[ωB97M-V/SMD//B3LYP-D4 with no outer waters] aqueous [La(SO₄)₂(H₂O)₇]⁻ ion, capped square antiprismatic, singlet, ligand bound by 2 sulfuryl O; ligand, in any protonation state: sulfate: lowest Wiberg bond order from La to the ligand's sulfuryl O = 0.34, highest Wiberg bond order from La to the ligand's sulfuryl O = 0.37, lowest La–OH2 Wiberg bond index = 0.23, largest La–water Wiberg bond order = 0.25